First-principles data

[r2SCAN+rVV10] a free-standing (111) film of 5 cation layers cut from monoclinic (P21/c) ZrO2, with 1 × (O added as a peroxide) on each face per 49 Å² cell (remark: not checked against measurements): surface energy (mean of both faces, relative to the crystal and free O2 at 0 K) = 1.63 J/m2, total energy referenced to the bulk monoclinic (P21/c) crystal and isolated O2 molecules at T = 0 K = 501.4 meV per cation, reaction energy per O added to the bare film as a peroxide from O2 (negative if favourable) = 0.190 eV, size of the vacuum-level shift from one face to the other = 0.00 eV, IE shift vs. bare film (from bulk Ev, avg. of both faces) = 0.25 eV
[r2SCAN on r2SCAN+rVV10 geometries] isolated slab with 8 metal-atom layers built from bulk P21/c HfO2 in the (110) orientation, with 3 H2O taken up on each face per 38 Å² cell (remark: the same calculation in r2SCAN+rVV10 missed its lab check): surface energy (mean of both faces, relative to the crystal and free H2O at 0 K) = -0.33 J/m2, mean H2O uptake energy per molecule, relative to the adsorbate-free film (negative if downhill) = -1.566 eV
[r2SCAN+rVV10] isolated slab with 16 metal-atom layers built from bulk P21/c Hf0.5Zr0.5O2 in the (110) orientation, Hf and Zr in alternate planes, bare (remark: not checked against measurements): surface energy (mean of both faces) = 1.81 J/m2, energy above the bulk monoclinic (P21/c) polymorph = 269.7 meV per cation, bulk energy of the parent phase with respect to monoclinic P21/c bulk = 0.4 meV per cation, size of the vacuum-level shift from one face to the other = 0.17 eV
[r2SCAN on r2SCAN+rVV10 geometries] free-standing (101)-oriented anatase TiO2 film (I41/amd, 6 cation layers thick), 2×1 cell, bare (remark: not checked against measurements): surface energy (mean of both faces) = 0.68 J/m2, size of the vacuum-level shift from one face to the other = 0.01 eV